Calculated properties

Ga at the Si position complexed with O at the C position in 4H-SiC (in its lowest form at each charge) was studied in DFT-HSE06 (remark: it may have changed its form; not checked against measurements), where its strain-induced shift in formation energy under -2% in-plane biaxial strain on (001), charge state q = 0 equals 162 meV.